{"formula": "tetragonal PbZr0.5Ti0.5O3(001) thin film (space group P4mm) with iridium (001) top and bottom electrodes shorted together", "case": "16 cation planes thick, ending in (Zr,Ti)O2 below and PbO above, ordered alloy, fcc Ir strained to fit the film, abrupt single-domain model", "xc": "RPBE on r2SCAN+rVV10 geometries", "remark": "not checked against measurements; a band edge is near the Fermi level in r2SCAN+rVV10, so carriers may spill into the film; such voltages were far off in lab checks, mostly with the wrong sign", "built-in potential at zero displacement field (top minus bottom electron barrier) [V]": 0.73}
{"formula": "ferroelectric o-phase (Pca21) HfO2 (001) layer between two grounded Mo (110) contacts", "case": "8 cation planes thick, bcc Mo strained to fit the film, abrupt single-domain model, polarization counted from cubic fluorite, with 1/2 N added for each outermost cation at its top interface", "xc": "RPBE on r2SCAN+rVV10 geometries", "remark": "not checked against measurements; such voltages were far off in lab checks, mostly with the wrong sign", "built-in potential at zero displacement field (top minus bottom electron barrier) [V]": -0.21}
{"formula": "a shorted capacitor of wurtzite Al0.67Sc0.33N (0001) between Ti-ended TiN(111) electrodes", "case": "8 cation planes thick, ordered alloy with zigzag chains of the rarer cation, rock-salt TiN strained to fit the film, abrupt single-domain model, with 1/3 H added for each outermost cation at its top interface", "xc": "r2SCAN+rVV10", "remark": "not checked against measurements; the electrode is strained by up to 5.6%; such voltages were far off in lab checks, mostly with the wrong sign", "built-in potential at zero displacement field (top minus bottom electron barrier) [V]": -0.13}
{"formula": "TiN/o-ZrO2/TiN stack in short circuit ((001)-oriented Pca2_1 film, Ti-terminated (111) electrodes)", "case": "8 cation planes thick, rock-salt TiN strained to fit the film, abrupt single-domain model, polarization counted from cubic fluorite, with 1 O added for each outermost cation at its top interface", "xc": "LDA on r2SCAN+rVV10 geometries", "remark": "not checked against measurements; such voltages were far off in lab checks, mostly with the wrong sign", "built-in potential at zero displacement field (top minus bottom electron barrier) [V]": 0.45}
{"formula": "shorted capacitor of polar (Pca21) ZrO2 (001) on Ti-ended TiN(111) and under Mo(110)", "case": "8 cation planes thick, rock-salt TiN and bcc Mo strained to fit the film, abrupt single-domain model, polarization counted from cubic fluorite", "xc": "PBEsol on r2SCAN+rVV10 geometries", "remark": "not checked against measurements; a band edge is near the Fermi level in r2SCAN+rVV10, so carriers may spill into the film; electrons in the film probably pin an interface's barrier; such voltages were far off in lab checks, mostly with the wrong sign", "built-in potential at zero displacement field (top minus bottom electron barrier) [V]": 0.78}